First-principles data

According to PET-OMat-S (machine-learned potential), W substituting for Ta (site 2 of 4) in Ta7Mo in P2/m (1 in 28) has a substitution energy of -0.1 eV.
According to DFT (r2SCAN), a Re substitutional on Nb in NbRh in P4/mmm (site fraction 1/16) (remark: doubtful) has a substitution energy of 0.0 eV.
At the optB88-vdW level, a Ta substitutional on Ti (next to 1 C) in Ti3GaC in C2/m (site fraction 1/18) (remark: doubtful: it includes the strain energy of another functional's geometry) shows a substitution energy of 0.3 eV.
At the PET-OMat-S (machine-learned potential) level, a Hf substitutional on Y in beta-Y2Si2O7 (site fraction 1/6) shows a substitution energy of 1.3 eV.
At the DFT (r2SCAN) level, Sn substituting for In (site 1 of 3) in In3GaAl3P7 in R3m (1 in 9) shows a substitution energy of 1.6 eV.
According to DFT (r2SCAN), an Al substitutional on Ge in Sr2Rh5Ge4 in Fmmm (site fraction 1/12) has a substitution energy of -0.3 eV.
According to DFT-PBEsol, an In substitutional on Sn in YScPd4Sn2 in R-3m (site fraction 1/8) has a substitution energy of 0.2 eV.
According to DFT-PBEsol, a Hf substitutional on Mg in B4 MgSe (site fraction 1/24) has a substitution energy of 3.0 eV.
At the DFT (LDA) level, Se substituting for As (site 2 of 3) in In8As7Sb in R3 (1 in 14) (remark: doubtful: it includes the strain energy of another functional's geometry) shows a substitution energy of -0.2 eV.
At the r2SCAN+D4 level, a Li substitutional on Hg in HgZn2S3 in P2_1 (site fraction 1/4) shows a substitution energy of -1.3 eV.
At the hybrid DFT (HSE06) level, Cu substituting for Ni (site 1 of 3) in TaNi7 in P-6m2 (1 in 21) (remark: doubtful: it includes the strain energy of another functional's geometry) shows a substitution energy of -0.4 eV.
At the PET-OMat-S+D3(BJ) (machine-learned potential) level, a Ca substitutional on Mg in MgGa2Se2Te2 in P1 (site fraction 1/5) shows a substitution energy of -0.9 eV.